First-principles data

Task: estimate the WC result for LaCr2BO6 (space group R32).
Answer: largest spin moment on one atom 2.100 μB

Q: What does rev-vdW-DF2 give for a sheet of MnP2SnS6 (space group C2) (2 layers)?
A: The largest spin moment on one atom is 4.207 μB.

Q: What does HSE03 give for a neutral vacancy (site 1 of 3) in open-framework Si (Si24) (space group No. 63) (supercell size: 60 atoms)?
A: The largest spin moment on one atom is 0.196 μB.

Task: estimate the PBEsol+U result for rhombohedral La2FeAlO6 (space group No. 148).
Answer: largest spin moment on one atom 3.865 μB

Q: What does r2SCAN+rVV10 give for ScBi2FeO6 (space group R3) (remark: not the ground state)?
A: The largest spin moment on one atom is 3.856 μB.

Task: estimate the r2SCAN+rVV10 result for triclinic MnBi2Se2Te2 (space group No. 1).
Answer: largest spin moment on one atom 4.428 μB

Task: estimate the DFT-PBEsol result for tetragonal Sr2ZrMnO6 (space group No. 123).
Answer: largest spin moment on one atom 2.599 μB

Q: What does DFT-HSE06 give for LaEuP2O8 (space group I-4m2)?
A: The largest spin moment on one atom is 5.936 μB.